Calculated properties

Task: estimate the a photodiode's simulation (drift-diffusion, with HSE06's gap and carriers and r2SCAN+rVV10's spectrum) result for InSb<sub>3</sub>Te<sub>6</sub> (P2<sub>1</sub>/m).
Answer: photodiode 3 dB bandwidth 5.15 GHz, bandwidth × quantum efficiency 5.14 GHz, photocurrent density at saturation 651.5 A/cm² and quantum efficiency at a wavelength of 980 nm 100 %

Q: What does a photodiode's simulation (drift-diffusion, with HSE06's gap and carriers and r2SCAN's spectrum) give for stannite CuZn<sub>2</sub>InS<sub>4</sub> (remark: for evenly absorbed light, since the calculation absorbs none)?
A: The photodiode 3 dB bandwidth is 4.83 GHz and the photocurrent density at saturation is 795.4 A/cm².

Q: What does a photodiode's simulation (drift-diffusion from r2SCAN+rVV10 and HSE06, with an input set by hand) give for Mg<sub>2</sub>ZnTe<sub>3</sub> (Cc) (wavelength: 355, thickness: 2000, diameter: 80, bias: 5, gap: HSE06, bands: semilocal, hole mobility: 270, shift: 0.58) (remark: with an input set by hand)?
A: The photodiode 3 dB bandwidth is 11.14 GHz, the quantum efficiency at a wavelength of 355 nm is 100 %, the bandwidth × quantum efficiency is 11.11 GHz and the photocurrent density at saturation is 827.2 A/cm².

Q: What does a photodiode's simulation (drift-diffusion, with HSE06's gap and carriers and r2SCAN+rVV10's spectrum) give for ZrGeTe<sub>4</sub> (Cmc2<sub>1</sub>) (wavelength: 940, thickness: 600, diameter: 5, bias: 1.2, gap: HSE06, bands: hse06)?
A: The photodiode 3 dB bandwidth is 23.62 GHz, the quantum efficiency at a wavelength of 940 nm is 99 %, the bandwidth × quantum efficiency is 23.3085 GHz and the photocurrent density at saturation is 4531.4 A/cm².

Q: What does a photodiode's simulation (drift-diffusion from r2SCAN and HSE06, with an input set by hand) give for Sm2Ge2O7 (C2/m) (wavelength: 193, thickness: 2000, diameter: 50, bias: 4.5, gap: HSE06, bands: semilocal, shift: -1.5) (remark: with an input set by hand)?
A: The photodiode 3 dB bandwidth is 2.11 GHz, the quantum efficiency at a wavelength of 193 nm is 100 %, the bandwidth × quantum efficiency is 2.11 GHz and the photocurrent density at saturation is 206.9 A/cm².

Task: estimate the a photodiode's simulation (drift-diffusion, with HSE06's gap and AMSET on r2SCAN's bands) result for MgHfO<sub>3</sub> (R3c) (remark: for evenly absorbed light, since the calculation absorbs none).
Answer: photodiode 3 dB bandwidth 2.51 GHz and photocurrent density at saturation 1581.7 A/cm²

Task: estimate the a photodiode's simulation (drift-diffusion, with HSE06's gap and AMSET on r2SCAN's bands) result for Ag2ZnSiO4 (Pc).
Answer: photodiode 3 dB bandwidth 0.42 GHz, bandwidth × quantum efficiency 0.029 GHz and photocurrent density at saturation 91.7 A/cm²

Q: What does a photodiode's simulation (drift-diffusion, with HSE06's gap and AMSET on r2SCAN's bands) give for Ca<sub>5</sub>NbN<sub>5</sub> (Pbcm)?
A: The photodiode 3 dB bandwidth is 3.88 GHz, the bandwidth × quantum efficiency is 3.88 GHz, the photocurrent density at saturation is 297.0 A/cm² and the quantum efficiency at a wavelength of 355 nm is 100 %.

Q: What does a photodiode's simulation (drift-diffusion, with HSE06's gap and AMSET on r2SCAN's bands) give for alpha-Y<sub>2</sub>Si<sub>2</sub>O<sub>7</sub> (remark: for evenly absorbed light, since the calculation absorbs none)?
A: The photodiode 3 dB bandwidth is 0.08 GHz and the photocurrent density at saturation is 28.4 A/cm².

Task: estimate the a photodiode's simulation (drift-diffusion, with HSE06's gap and AMSET on r2SCAN's bands) result for BaGe<sub>7</sub>N<sub>10</sub> (Pc) (remark: for evenly absorbed light, since the calculation absorbs none).
Answer: photodiode 3 dB bandwidth 0.07 GHz and photocurrent density at saturation 23.9 A/cm²

Task: estimate the a photodiode's simulation (drift-diffusion, with HSE06's gap and AMSET on r2SCAN's bands) result for KSb<sub>2</sub>Se<sub>4</sub> (P-1) (remark: for evenly absorbed light, since the calculation absorbs none).
Answer: photodiode 3 dB bandwidth 0.75 GHz and photocurrent density at saturation 312.6 A/cm²

Task: estimate the a photodiode's simulation (drift-diffusion, with HSE06's gap and carriers and r2SCAN+rVV10's spectrum) result for RbAuS (Cmcm) (remark: for evenly absorbed light, since the calculation absorbs none).
Answer: photodiode 3 dB bandwidth 0.68 GHz and photocurrent density at saturation 106.0 A/cm²